DFT results

Y2CuSn3 in Fmmm | r²SCAN | Drude plasma frequency 3.06 eV | root-mean-square Fermi velocity 5.23 ×10⁵ m/s | interconnect figure of merit ρλ 29.0 ×10⁻¹⁶ Ω m² | ħω_p,min 2.64 eV | largest principal plasma frequency 3.52 eV | resistivity × MFP along the best axis 23.6 ×10⁻¹⁶ Ω m²
tetragonal Mo2MnSnN in P4/mmm | r²SCAN | modulus of the manganese nuclear quadrupole coupling e²Qq/h 51.2 MHz | highest pure quadrupole resonance frequency of manganese 15.4 MHz | principal EFG component Vzz at the Sn site -5.48 ×10²¹ V/m² | asymmetry parameter of the electric field gradient at Sn 0.00 | principal EFG component Vzz at the N site 1.18 ×10²¹ V/m² | asymmetry parameter of the electric field gradient at N 0.00
trigonal Ni(N2H4)3(NO3)2 in P-3c1 | r²SCAN+rVV10 | modulus of the oxygen nuclear quadrupole coupling e²Qq/h 13.3 MHz | highest pure quadrupole resonance frequency of oxygen 3.61 MHz
monoclinic Sc2PuCl6 in C2/m | r²SCAN+rVV10 | ΔE_hull 58 meV per atom | cohesive energy 4.48 eV/atom | density 4.16 g/cm³ | energy of formation including the spin-orbit interaction -2.240 eV/atom
orthorhombic Y3Pt in Pnma | r²SCAN | N_4d(EF) of Y in states/(eV·Y atom) 1.01 | N_5d(EF) of Pt in states/(eV·Pt atom) 0.13
triclinic C12H6F4 in P-1 | r²SCAN | non-SOC r2SCAN band gap 2.87 eV
tetragonal La5PSe4 in I4/mmm | r²SCAN+rVV10 | colour parameter L* 48 | a* value -3 | color parameter b* -4 | C* 5
hexagonal Sc6RuP2 in P-62m | r²SCAN | volume dependence of the magnetic moment, ∂ln m/∂ln V 0.44 | bulk modulus B 93.9 GPa
Nb2N3 in Pnma | r²SCAN | number of electrons in occupied 4d states per Nb atom 3.0 | Nb 4d-band center vs. EF (occupied states) -4.67 eV | number of electrons in occupied 2p states per N atom 4.0 | N 2p-band center vs. EF (occupied states) -4.41 eV
orthorhombic Zr2Au2Ga3 in Cmcm | r²SCAN | volume per atom 18.2 Å3/atom
rhombohedral CaTiO3 in R-3 | r²SCAN | C15 24.3 GPa
triclinic Ni13Pt2 in P-1 | HSE06 | calculated band gap 0.00 eV